First-principles data

## wet-chemical oxidation of SiGe by aqueous peracetic acid as modeled at the Ge-H bond of the Ge(GeH3)(SiH3)2-H cluster, oxidation by a one-step mechanism, 1 mol dm⁻³ etchant, 3 explicit water molecules added
ωB97M-V/C-PCM//B3LYP-D4 results
remark: this method missed its lab check; probably too high, as this functional overestimates saddles with a long O-O bond
Gibbs energy of the transition state relative to the separated reactants (Ge-O forms, H-O forms, Ge-H breaks and O-O breaks, 25 °C): 136.4 kJ/mol

## zinc-blende InP (space group F-43m), C on In's site, charge +1
r2SCAN + T-matrix results
remark: not checked against measurements; the defect's scattering is probably a little low; a charged defect's resonance can depend on the cell's size
lowest resonant phonon-scattering frequency (sharp or broad, from the scattering phase shifts): 3.1 THz

## bare silicon (001) surface with a 2×1 reconstruction, band of the antisymmetric C-H stretch of CH3 bonded to Si (2 modes per cell) at the reacting site after the step SiH3CH3(g) → SiH2CH3* + H* (at neighbouring atoms of two dimers in one row (bare Si and bare Ge)), 2.4 nm² surface cell
PBEsol results
remark: not checked against measurements; the product may have lower forms
infrared intensity (per cell, field normal to the surface): 0.1 km/mol

## bare AlN(10-10), etch step *AlCl + HCl(g) → *AlCl-Cl + H (on 1 N), where Cl is shared with Al (HCl splitting its H-Cl bond; once the site has reacted with 1 HCl), 0.93 nm² cell
rev-vdW-DF2//r2SCAN+rVV10 results
remark: not checked against measurements; a barrierless path may exist; a higher saddle may lie on the way; the molecule first splits at other atoms; the saddle covers only a later part of the step
activation barrier (from the start of the path): 0.26 eV
transition-state energy (relative to the separated reactants): -2.74 eV

## Ir(CH2CHCH2)3 adsorbed on Ir(100)
r2SCAN+rVV10//rev-vdW-DF2 results
remark: the same calculation in rev-vdW-DF2 missed its lab check on binding energies
harmonic free energy of adsorption at 10 Pa (200 °C): -0.87 eV
harmonic free energy of adsorption at 10 Pa (300 °C): -0.58 eV
harmonic free energy of adsorption at 10 Pa (400 °C): -0.30 eV

## P-decorated Σ13 [001](510) symmetrical tilt boundary in fcc copper, solute coverage 1.02 atoms/nm²
PBEsol results
remark: the same calculation in r2SCAN missed its lab check
segregation energy from its most stable site in bulk Cu (negative if bound) (most stable site): -0.74 eV

## gas-phase protolysis Cu(acac)2 + HN(CH3)2 → Cu(N(CH3)2)(acac) + Hacac, Hacac: acetylacetone (enol), acac: acetylacetonate
r2SCAN-D4//ωB97X-D3(BJ) results
remark: the same calculation in ωB97M-V missed its lab check on activation energies; the saddle lies below the separated products
activation enthalpy at 298 K (from separated reactants, doublet path): 60.4 kJ/mol

## beta-Si3N4 (space group P63/m), Zn on Si's site, neutral, 2 unpaired electrons, 1e20 defects/cm³, averaged over directions
HSE06 (partly with r2SCAN force constants) + T-matrix and Boltzmann transport results
remark: the same calculation in r2SCAN missed its lab check; leaves out scattering by the defect's spin or reorientation; may not be converged in the phonon mesh; this method makes the pure crystal's conductivity far too high; the force constants are rough
lattice thermal conductivity at 200 K: 91.2 W/(m K)
lattice thermal conductivity at 400 K: 53.9 W/(m K)
lattice thermal conductivity at 600 K: 40.3 W/(m K)

## 4H-SiC (space group P6_3mc, #186), substitutional Mg impurity at the Si site paired with a substitutional Mg impurity at the Si site, 4H polytype, charge +1, spin 5/2, on the hexagonal site of Si and the quasi-cubic site of Si, about Cs symmetry, nucleus: Mg with 4 C at 2.08 to 2.13 Å, part of the defect, 2.08 Å from the atom with the most spin, mean of 2 alike
DD-PBE0 on HSE06 geometries results
remark: the isotropic part lacks core polarization
isotropic ²⁵Mg hyperfine coupling a: 4.03 MHz
axial ²⁵Mg hyperfine coupling b (A∥ = a + 2b): 0.42 MHz

## Nb_Mo+C_S complex, two substituents on neighbouring sites, in isolated free-standing monolayer 2H-MoS2
HSE06 results
remark: not checked against measurements
binding energy (positive if they attract) (between neutral defects): 0.08 eV

## reaction Mo(CH2CHCH2)Cp(CO)2* → Mo(CH2CCH2)Cp(CO)2* + H* on Mo(321) precovered with 1.8 CH2CHCH2 per nm², supercell area of 1.67 nm²
harmonic transition-state theory on rev-vdW-DF2 results
remark: this method missed its lab check on clean surfaces' barriers; the layer rearranges into a higher form than its reference, and a lower one may exist; an adsorbate's ring lies on the surface, and has nearly left its metal; the search may have missed a lower arrangement of the layer; may be too fast, as any rise to the separated fragments isn't counted
log10 of the forward rate constant in s⁻¹ (200 °C): 4.1
log10 of the forward rate constant in s⁻¹ (300 °C): 5.8
log10 of the forward rate constant in s⁻¹ (400 °C): 7.0

## hexagonal GeO2, substitutional Ni impurity at the Ge site
r2SCAN results
remark: this charge state isn't settled
local moment on the Ni atom (charge 0, in its PAW sphere): 2.07 μB
local moment on the Ni atom (charge -1, in its PAW sphere): 2.00 μB
local moment on the Ni atom (charge -2, in its PAW sphere): 1.68 μB